Simulation summary

Bi6VO16P2 (C2)
functional: r2SCAN+U shifted to the HSE06 gap
refractive index extrapolated to infinite wavelength: 2.14
ε_∞: 4.56
n at 589 nm: 2.19
double refraction at long wavelengths: 0.078
589 nm birefringence: 0.094
constringence: 29

KNaFeSi4O10 (P-1)
functional: r2SCAN+U shifted to the HSE06 gap
refractive index extrapolated to infinite wavelength: 1.57
ε_∞: 2.46
n at 589 nm: 1.58
double refraction at long wavelengths: 0.013
589 nm birefringence: 0.014
constringence: 57
observed: refractive index = 1.541 (fenaksite, at 589 nm, least principal value, natural sample)

Ga3YSrO7 (Cmm2)
functional: r2SCAN shifted to the HSE06 gap
refractive index extrapolated to infinite wavelength: 1.79
ε_∞: 3.20
n at 589 nm: 1.82
double refraction at long wavelengths: 0.041
589 nm birefringence: 0.043
constringence: 44

ScAgBaSe3 (Pnma)
functional: r2SCAN+rVV10 shifted to the HSE06 gap
refractive index extrapolated to infinite wavelength: 2.67
ε_∞: 7.12
n at 589 nm: 2.97
double refraction at long wavelengths: 0.087
589 nm birefringence: 0.187
direct optical absorption onset E_onset at 1 μm⁻¹: 1.85 eV

GaRh2Ta2Sb (I-42d)
functional: r2SCAN shifted to the HSE06 gap
refractive index extrapolated to infinite wavelength: 4.12
ε_∞: 17.0
n at 589 nm: 5.33
double refraction at long wavelengths: 0.004
589 nm birefringence: 0.242
direct optical absorption onset E_onset at 1 μm⁻¹: 1.67 eV

GaAl2Te3 (C2/m)
functional: r2SCAN+rVV10 shifted to the HSE06 gap
refractive index extrapolated to infinite wavelength: 2.80
ε_∞: 7.83
n at 589 nm: 3.15
double refraction at long wavelengths: 0.103
589 nm birefringence: 0.090
direct optical absorption onset E_onset at 1 μm⁻¹: 2.26 eV

Rb3Ce2ScS6 (C2/m)
functional: r2SCAN+rVV10 shifted to the HSE06 gap
refractive index extrapolated to infinite wavelength: 2.03
ε_∞: 4.12
n at 589 nm: 2.09
double refraction at long wavelengths: 0.095
589 nm birefringence: 0.115
constringence: 20

Ba2Ag2SeS2 (C2/m)
functional: r2SCAN+rVV10 shifted to the HSE06 gap
refractive index extrapolated to infinite wavelength: 2.43
ε_∞: 5.93
n at 589 nm: 2.75
double refraction at long wavelengths: 0.091
589 nm birefringence: 0.201
direct optical absorption onset E_onset at 1 μm⁻¹: 2.14 eV

FeTlNaCl5 (C2/c)
functional: r2SCAN+U+rVV10 shifted to the HSE06 gap
refractive index extrapolated to infinite wavelength: 1.83
ε_∞: 3.34
n at 589 nm: 1.93
double refraction at long wavelengths: 0.050
589 nm birefringence: 0.068
direct optical absorption onset E_onset at 1 μm⁻¹: 2.72 eV

Na6HCl5 (C2/m)
functional: r2SCAN shifted to the HSE06 gap
refractive index extrapolated to infinite wavelength: 1.59
ε_∞: 2.53
n at 589 nm: 1.61
double refraction at long wavelengths: 0.000
589 nm birefringence: 0.000
constringence: 39

C10H16O5 (P-1)
functional: r2SCAN+rVV10 shifted to the HSE06 gap
refractive index extrapolated to infinite wavelength: 1.59
ε_∞: 2.52
n at 589 nm: 1.60
double refraction at long wavelengths: 0.069
589 nm birefringence: 0.072
constringence: 66

lithium peroxide (Immm)
functional: r2SCAN shifted to the HSE06 gap
refractive index extrapolated to infinite wavelength: 1.60
ε_∞: 2.55
n at 589 nm: 1.61
double refraction at long wavelengths: 0.295
589 nm birefringence: 0.308
constringence: 61